Calculations on LiCa3C4 (Immm) with r²SCAN yield a net magnetization of 0.00 μB/atom.

Calculations on Li3C (R-3m) with r²SCAN yield a net magnetization of 0.00 μB/atom.

Calculations on La6PbSn (Fm-3m) with r²SCAN yield a net magnetization of 0.18 μB/atom.

Calculations on TlIrS2 (R-3m) with r²SCAN+rVV10 yield a net magnetization of 0.00 μB/atom.

With r²SCAN+rVV10, we obtain for NbO2I (P21/m) a net magnetization of 0.00 μB/atom.

With vdW-DF3-opt2, we obtain for wurtzite cadmium sulphide a net magnetization of 0.00 μB/atom.

With r²SCAN, we obtain for Mg3Co(CN)3 (P63/m) a net magnetization of 0.00 μB/atom.

With r²SCAN+rVV10, we obtain for LiAsTe2 (C2/c) a net magnetization of 0.00 μB/atom.